* ligand-exchange pathway from Al(CH$_3$)$_2$Cl + Zn(C$_2$H$_5$)$_2$ to Al(C$_2$H$_5$)(CH$_3$)$_2$ + Zn(C$_2$H$_5$)Cl in the gas phase: ωB97M-V//ωB97X-D3(BJ) (remark: not checked against measurements) enthalpy change of the reaction at 298 K 11.2 kJ/mol, ΔG$_r$ at 1 bar and 100 °C 11.3 kJ/mol, ΔG$_r$ at 1 bar and 200 °C 11.3 kJ/mol, ΔG$_r$ at 1 bar and 300 °C 11.3 kJ/mol, ΔG$_r$ at 1 bar and 400 °C 11.4 kJ/mol
* gas-phase reaction Te(NEt2)2 → Te(NHEt)(NEt2) + C2H4: r2SCAN-D4//PBE0-D3(BJ) (remark: not checked against measurements) reaction enthalpy ΔH$_r$ at T = 298 K 78.8 kJ/mol
* the gas-phase reaction CH3NCHC(CH2)OH → CH2NCHC(CH2)OH + H: optB88-vdW//PBE0-D3(BJ) (remark: not checked against measurements) reaction enthalpy Δ$_r$H at T = 298 K 335.4 kJ/mol
* gas-phase reaction Si(CH3)3(N(CH3)2) + Si(OH)2(OSiH3)2 → Si(CH3)3(OSi(OH)(OSiH3)2) + HN(CH3)2, second reactant: a molecular model of a geminal silanol; surface modeled: silica: ωB97M-V//ωB97X-D3(BJ) (remark: not checked against measurements) enthalpy change of the reaction at 298 K -74.1 kJ/mol, ΔG$_r$ at 1 bar and 100 °C -69.4 kJ/mol, ΔG$_r$ at 1 bar and 200 °C -67.2 kJ/mol, ΔG$_r$ at 1 bar and 300 °C -64.8 kJ/mol, ΔG$_r$ at 1 bar and 400 °C -62.3 kJ/mol
* gas-phase reaction Zr(NEtMe)(OMe)3 → ZrH(OMe)3 + MeN=CHMe: ωB97M(2)//PBE0-D3(BJ) (remark: not checked against measurements) reaction enthalpy ΔH$_r$ at T = 298 K 171.1 kJ/mol
* gas-phase reaction H2O + Si(OH)3(Si(OH)3) → SiH(OH)3 + Si(OH)4, second reactant: a molecular model of an oxygen vacancy, which is an Si-Si bond; surface modeled: silica: PW6B95-D3(BJ)//ωB97X-D3(BJ) (remark: not checked against measurements) enthalpy change of the reaction at 298 K -133.6 kJ/mol
* gas-phase reaction Ta(NtBu)(NMe2)3 + H2O → Ta(NtBu)(NMe2)2(OH) + HNMe2: PBE0-D3(BJ) (remark: not checked against measurements) reaction enthalpy ΔH$_r$ at T = 298 K -44.0 kJ/mol, reaction entropy ΔS$_r$ (298 K, 1 bar) 34 J/(mol K)
* the gas-phase reaction AsH2(OiPr) → AsH + iPrOH: r2SCAN-D4//PBE0-D3(BJ) (remark: not checked against measurements) reaction enthalpy ΔH$_r$ at T = 298 K 132.6 kJ/mol
* gas-phase protolysis Al(CH3CH(CH3)O)(CH3)2 + HI → Al(CH3)2I + CH3CH(CH3)OH: r2SCAN-D4//ωB97X-D3(BJ) enthalpy change of the reaction at 298 K -13.5 kJ/mol
* the gas-phase reaction SiH3F → SiH2F + H: rev-vdW-DF2//PBE0-D3(BJ) (remark: not checked against measurements) reaction enthalpy Δ$_r$H at T = 298 K 380.9 kJ/mol
* gas-phase reaction AlH2F → AlHF + H: r2SCAN-D4//PBE0-D3(BJ) (remark: not checked against measurements) reaction enthalpy Δ$_r$H at T = 298 K 336.4 kJ/mol
* gas-phase reaction SiH2(CH3)2 → C2H6 + SiH2: r2SCAN-D4//PBE0-D3(BJ) (remark: not checked against measurements) reaction enthalpy Δ$_r$H at T = 298 K 293.7 kJ/mol
* ligand-exchange pathway from WF$_6$ + Al(CH$_3$)$_2$Cl to WClF$_5$ + Al(CH$_3$)$_2$F in the gas phase: CCSD(T)//ωB97X-D3(BJ) (remark: not checked against measurements) enthalpy change of the reaction at 298 K 12.2 kJ/mol
* ligand-exchange pathway from NbI$_5$ + BH$_3$ to NbHI$_4$ + BH$_2$I in the gas phase: PW6B95-D3(BJ)//ωB97X-D3(BJ) (remark: not checked against measurements) enthalpy change of the reaction at 298 K 16.5 kJ/mol
* gas-phase reaction C2H6 → C2H4 + H2: ωB97M(2)//PBE0-D3(BJ) (remark: not checked against measurements) reaction enthalpy Δ$_r$H at T = 298 K 143.8 kJ/mol
* gas-phase reaction Al(C2H5)2(hfac) → Al(C2H5)2 + hfac, hfac: hexafluoroacetylacetonate: ωB97M(2)//PBE0-D3(BJ) (remark: not checked against measurements) reaction enthalpy Δ$_r$H at T = 298 K 588.4 kJ/mol
* gas-phase reaction BH3 → BH + H2: CCSD(T)//PBE0-D3(BJ) (remark: not checked against measurements) reaction enthalpy ΔH$_r$ at T = 298 K 335.6 kJ/mol
* the gas-phase reaction Si(CH3)3(N(C(CH3)(NCH3))(CH3)) → HMe-amd + Si(CH2)(CH3)2, HMe-amd: N,N'-dimethylacetamidine: CCSD(T)//PBE0-D3(BJ) (remark: not checked against measurements) reaction enthalpy Δ$_r$H at T = 298 K 264.1 kJ/mol
* gas-phase reaction HfCp2Cl2 + Si(OH)2(OSiH3)2 → Hf(OSi(OH)(OSiH3)2)Cp2Cl + HCl, second reactant: a molecular model of a geminal silanol; surface modeled: silica: r2SCAN-D4//ωB97X-D3(BJ) (remark: not checked against measurements) enthalpy change of the reaction at 298 K -3.5 kJ/mol
* gas-phase reaction (CH3)2NNH2 → N(CH3)2 + NH2: PBE0-D3(BJ) (remark: not checked against measurements) reaction enthalpy Δ$_r$H at T = 298 K 248.9 kJ/mol, reaction entropy ΔS at T = 298 K and p = 1 bar 174 J/(mol K)
* gas-phase reaction BiMe3 + NH3 → BiMe2(NH2) + CH4: ωB97M-V//PBE0-D3(BJ) (remark: not checked against measurements) reaction enthalpy ΔH$_r$ at T = 298 K -9.9 kJ/mol, G(products) − G(reactants) at 298 K and 1 bar -12 kJ/mol, G(products) − G(reactants) at 500 K and 1 bar -13 kJ/mol, G(products) − G(reactants) at 700 K and 1 bar -14 kJ/mol
* the gas-phase abstraction Ga(CH3)3 + OH → Ga(CH2)(CH3)2 + H2O: r2SCAN-D4//ωB97X-D3(BJ) enthalpy change of the reaction at 298 K -80.6 kJ/mol
* gas-phase reaction cyclo[CH2CH2CH2CH2CHCH] → cyclo[CCHCH2CH2CH2CH] + H2: rev-vdW-DF2//PBE0-D3(BJ) (remark: not checked against measurements) reaction enthalpy Δ$_r$H at T = 298 K 266.0 kJ/mol
* gas-phase reaction InCp3 + H2O → InCp2(OH) + CpH: ωB97M-V//PBE0-D3(BJ) (remark: not checked against measurements) reaction enthalpy ΔH$_r$ at T = 298 K 18.7 kJ/mol, G(products) − G(reactants) at 298 K and 1 bar 16 kJ/mol, G(products) − G(reactants) at 500 K and 1 bar 13 kJ/mol, G(products) − G(reactants) at 700 K and 1 bar 9 kJ/mol
* gas-phase reaction Ti(OtBu)4 + HF → TiF(OtBu)3 + tBuOH: ωB97M-V//PBE0-D3(BJ) (remark: not checked against measurements) reaction enthalpy ΔH$_r$ at T = 298 K -41.1 kJ/mol, G(products) − G(reactants) at 298 K and 1 bar -50 kJ/mol, G(products) − G(reactants) at 500 K and 1 bar -59 kJ/mol, G(products) − G(reactants) at 700 K and 1 bar -68 kJ/mol
* the gas-phase reaction Zr(OMe)4 + NH3 → Zr(NH2)(OMe)3 + MeOH: ωB97M-V//PBE0-D3(BJ) (remark: not checked against measurements) reaction enthalpy ΔH$_r$ at T = 298 K 76.8 kJ/mol, G(products) − G(reactants) at 298 K and 1 bar 67 kJ/mol, G(products) − G(reactants) at 500 K and 1 bar 57 kJ/mol, G(products) − G(reactants) at 700 K and 1 bar 47 kJ/mol
* ligand-exchange pathway from Ta(CH$_3$O)$_5$ + AlH$_3$ to TaH(CH$_3$O)$_4$ + AlH$_2$(CH$_3$O) in the gas phase: r2SCAN-D4//ωB97X-D3(BJ) (remark: not checked against measurements) enthalpy change of the reaction at 298 K -7.5 kJ/mol
* gas-phase reaction Si(OCH3)3(CH2CH2CH3) + Si(O)(OSiH3)3 → Si(OCH3)3(CH2CH2CH2) + Si(OH)(OSiH3)3, second reactant: a molecular model of a non-bridging oxygen, which is an Si-O radical; surface modeled: silica: PW6B95-D3(BJ)//ωB97X-D3(BJ) (remark: not checked against measurements) enthalpy change of the reaction at 298 K -80.8 kJ/mol
* the gas-phase silylation Ga(CH3)3 + SiH2Cl2 → Ga(SiHCl2)(CH3)2 + CH4: PBE0-D3(BJ)//ωB97X-D3(BJ) (remark: not checked against measurements) enthalpy change of the reaction at 298 K -38.2 kJ/mol
* ligand-exchange pathway from TaCl$_5$ + SiH$_2$I$_2$ to TaCl$_4$I + SiH$_2$ClI in the gas phase: PW6B95-D3(BJ)//ωB97X-D3(BJ) (remark: not checked against measurements) enthalpy change of the reaction at 298 K -1.6 kJ/mol
* the gas-phase insertion MoO2Cl2 + SiH2 → MoO2(SiH2Cl)Cl: ωB97M-V//ωB97X-D3(BJ) (remark: this method missed its lab check on transition metals' reaction enthalpies; a species has a lower, rearranged form) enthalpy change of the reaction at 298 K -201.5 kJ/mol, ΔG$_r$ at 1 bar and 100 °C -148.7 kJ/mol, ΔG$_r$ at 1 bar and 200 °C -133.7 kJ/mol, ΔG$_r$ at 1 bar and 300 °C -118.6 kJ/mol, ΔG$_r$ at 1 bar and 400 °C -103.5 kJ/mol
* the gas-phase reaction TeHBr → Te + HBr: ωB97M(2)//PBE0-D3(BJ) (remark: not checked against measurements; spin-orbit coupling is treated only roughly) reaction enthalpy ΔH$_r$ at T = 298 K 115.7 kJ/mol